| Formula | Space group | Functional | Result |
|---|---|---|---|
| YNiGe | Pnma | r2SCAN | avg. Bader vol. (Y) 14.9 Å3; avg. Bader vol. (Ni) 16.7 Å3; avg. Bader vol. (Ge) 21.3 Å3 |
| TiNbSn | P6<sub>3</sub>/mmc | r2SCAN | Drude plasma energy ħΩ_p 3.84 eV; root mean square (RMS) electron velocity on the Fermi surface 3.51 ×10⁵ m/s; λ × ρ<sub>0</sub> 12.6 ×10⁻¹⁶ Ω m²; ω<sub>p</sub>,min 3.19 eV; largest principal plasma frequency 4.88 eV; resistivity–mean free path product along the best axis 8.59 ×10⁻¹⁶ Ω m² |
| ZrTaCo<sub>2</sub>Ir<sub>2</sub>Zn<sub>2</sub> | P-4m2 | r2SCAN | formation energy from the elements -0.48 eV atom⁻¹ |
| V5Ge3B | P63/mcm | r2SCAN | worst-axis ρ<sub>0λ</sub> 40.8 ×10⁻¹⁶ Ω m² |
| PaCr<sub>2</sub>B<sub>6</sub> | Immm | r2SCAN | reflectance at a wavelength of 450 nm 45 %; reflectance at a wavelength of 550 nm 56 %; reflectance at a wavelength of 633 nm 58 %; reflectance at a wavelength of 650 nm 58 % |
| Mn2ZnIn | P4/mmm | r2SCAN | maximum spin moment within an atomic sphere 3.88 μB; energy change from the most favourable altermagnetic order to the most favourable competing order -101 meV per magnetic atom |
| SnP<sub>3</sub> | R-3m | r2SCAN | V<sub>zz</sub> at the Sn nucleus -0.60 ×10²¹ V/m²; EFG asymmetry parameter η at the Sn site 0.00; V<sub>zz</sub> at the P nucleus 4.18 ×10²¹ V/m²; EFG asymmetry parameter η at the P site 0.55 |
| Rb<sub>3</sub>CeAc<sub>3</sub>O<sub>8</sub> | R-3m | r2SCAN | Ac 6d orbital occupancy per atom 1.1; mean energy of the filled actinium 6d states measured from the valence band edge -1.49 eV; Ac 5f orbital occupancy per atom 0.5; mean energy of the filled actinium 5f states measured from the valence band edge -0.97 eV; O 2p orbital occupancy per atom 4.9; mean energy of the filled oxygen 2p states measured from the valence band edge -1.05 eV |